Within r2SCAN, SrAl₂Se₄ in Cccm, orthorhombic (in the unit cell of SrGa₂Se₄) is found to have an average nearest-neighbor distance ⟨dNN⟩ of 2.518 Å and an average distance from the Al site to its 4 nearest neighbors of 2.405 Å.

MgLiBi in F4̄3m, cubic was studied in r2SCAN+D3(BJ) (remark: without LO-TO splitting), where its highest-frequency Γ mode without LO–TO splitting equals 384 1/cm.